crystal	space group	functional	remark	result
LaZn₃As₃	Pnma	r²SCAN with HSE06 band edges	-	p-type pinning energy E_pin(p) − E_VBM -0.60 eV; n-type pinning energy below the conduction band minimum -0.28 eV
β-Y₂Si₂O₇	C2/m	r²SCAN with HSE06 band edges	-	p-type pinning energy E_pin(p) − E_VBM 1.63 eV; n-type pinning energy below the conduction band minimum 0.85 eV
ZnSe₂O₅	Pbcn	r²SCAN with HSE06 band edges	-	p-type pinning energy E_pin(p) − E_VBM 0.94 eV; n-type pinning energy below the conduction band minimum 1.84 eV
3R-MoTe₂	R3m	r²SCAN+rVV10 with HSE06 band edges	-	p-type pinning energy E_pin(p) − E_VBM -0.87 eV; n-type pinning energy below the conduction band minimum -0.63 eV
cerussite (PbCO₃)	-	r²SCAN with HSE06 band edges	-	p-type pinning energy E_pin(p) − E_VBM 1.25 eV
β-MoSi₂	P6₂22	r²SCAN with HSE06 band edges	-	p-type pinning energy E_pin(p) − E_VBM -1.76 eV; n-type pinning energy below the conduction band minimum 0.26 eV
zircon-type YAsO₄	-	r²SCAN with HSE06 band edges	only lower bounds	p-type pinning energy E_pin(p) − E_VBM 0.86 eV; n-type pinning energy below the conduction band minimum 0.56 eV
Ba₂CaC₆O₆N₆	R3̄	r²SCAN with HSE06 band edges	-	p-type pinning energy E_pin(p) − E_VBM 1.95 eV; n-type pinning energy below the conduction band minimum 1.36 eV
VRuAs	F4̄3m	r²SCAN with HSE06 band edges	-	p-type pinning energy E_pin(p) − E_VBM 0.29 eV; n-type pinning energy below the conduction band minimum 0.04 eV
Li₅TlO₄	P4₂/nmc	r²SCAN with HSE06 band edges	-	p-type pinning energy E_pin(p) − E_VBM 1.54 eV; n-type pinning energy below the conduction band minimum 0.39 eV
Mg3HgO4	Cmmm	r²SCAN with HSE06 band edges	only lower bounds	p-type pinning energy E_pin(p) − E_VBM 0.30 eV; n-type pinning energy below the conduction band minimum 0.95 eV
SrIn2Se4	Fddd	r²SCAN+rVV10 with HSE06 band edges	-	p-type pinning energy E_pin(p) − E_VBM 0.19 eV; n-type pinning energy below the conduction band minimum 0.01 eV